Computed values

HSE06 gives Rb2PbTe2 [Pnma] a theoretical smallest direct gap of 1.54 eV.
PBEsol predicts that CsCl-type MgRh has a formation energy of -0.38 eV per atom.